| formula | symmetry | case | functional | result |
|---|---|---|---|---|
| Rh₃InGaS₂ | R3̄m | - | DFT-HSE06 | formation energy per atom -0.69 eV per atom |
| Zr₄NbGa₃ | I4/mcm | Ta_Zr, x_Ta = 12.5% | OFR2 | DOS near E_F (about ±0.4 eV) 0.899 states/eV per atom |